[r2SCAN+SOC] GaScN2 (P3m1), constrained to the ScInN2 lattice: electron band mass = 0.18 m_e
[DFT (LDA)] ZnMgSe2 (P3m1), biaxially strained by -0.5% in the (0001) plane: electron band mass = 0.13 m_e